{"formula": "LaRhZn4", "sg": "F-43m", "xc": "r2SCAN", "mean Bader charge (La) [e]": 1.36, "mean Bader charge (Rh) [e]": -0.79, "mean Bader charge (Zn) [e]": -0.14}
{"formula": "C14H12N4O5", "sg": "P-1", "xc": "r2SCAN+rVV10", "mean electron effective mass [m_e]": 34.00}
{"formula": "hexagonal Cu2TiAl", "sg": "P63/mmc, No. 194", "xc": "r2SCAN", "plasma frequency [eV]": 3.27, "rms Fermi velocity [×10⁵ m/s]": 3.84, "resistivity times mean free path [×10⁻¹⁶ Ω m²]": 18.2, "lowest plasma frequency [eV]": 3.05, "highest plasma frequency [eV]": 3.66, "resistivity times mean free path along best axis [×10⁻¹⁶ Ω m²]": 13.9}
{"formula": "hexagonal Pd2HfGa", "sg": "P63/mmc, No. 194", "xc": "r2SCAN", "interband ε2 (3 eV)": 21, "interband ε2 (5 eV)": 9.7}
{"formula": "monoclinic Cu2In2SiS6", "sg": "Cc, No. 9", "xc": "r2SCAN", "electrons per atom (filled shells, S 3p)": 4.7, "band centre from the valence band top (filled shells, S 3p) [eV]": -3.62}
{"formula": "rhombohedral Li2ZrTeO6", "sg": "R3, No. 146", "xc": "r2SCAN", "gap slope with pressure [meV/GPa]": 34.3, "computed gap slope with log volume [eV]": -4.58, "computed least direct gap slope with log volume [eV]": -6.07, "hydrostatic bulk modulus [GPa]": 134}
{"formula": "monoclinic Tl2Sr2USe6", "sg": "C2/m, No. 12", "xc": "r2SCAN+rVV10", "field gradient Vzz (U) [×10²¹ V/m²]": 2.78, "field gradient's asymmetry (U)": 0.55}
{"formula": "tetragonal V5Ge3", "sg": "I4/mcm, No. 140", "xc": "r2SCAN", "plasma frequency [eV]": 1.12, "rms Fermi velocity [×10⁵ m/s]": 1.71, "resistivity times mean free path [×10⁻¹⁶ Ω m²]": 73.4, "lowest plasma frequency [eV]": 0.93, "highest plasma frequency [eV]": 1.20, "resistivity times mean free path along best axis [×10⁻¹⁶ Ω m²]": 64.4}
{"formula": "monoclinic Ba6PtSb2N", "sg": "P21/c, No. 14", "xc": "r2SCAN+rVV10", "field gradient Vzz (Sb) [×10²¹ V/m²]": -3.91, "field gradient's asymmetry (Sb)": 0.60, "quadrupole coupling size (Sb) [MHz]": 51.3, "highest NQR line (Sb) [MHz]": 14.5, "field gradient Vzz (N) [×10²¹ V/m²]": -0.75, "field gradient's asymmetry (N)": 0.55}
{"formula": "orthorhombic YScIn2", "sg": "Pmmm, No. 47", "xc": "r2SCAN", "field gradient Vzz (In) [×10²¹ V/m²]": -12.4, "field gradient's asymmetry (In)": 0.11, "quadrupole coupling size (In) [MHz]": 231, "highest NQR line (In) [MHz]": 38.5}
{"formula": "BaMgPd", "sg": "Cmcm", "xc": "r2SCAN+rVV10", "reflectance (450 nm) [%]": 49, "reflectance (550 nm) [%]": 47, "reflectance (633 nm) [%]": 57, "reflectance (650 nm) [%]": 58}
{"formula": "orthorhombic Ta2Pd", "sg": "Fmmm, No. 69", "xc": "r2SCAN", "absorption of a small sphere in water (400 to 700 nm) [μm²/μm³]": 13, "absorption of a small sphere in water (700 to 1350 nm) [μm²/μm³]": 4.0}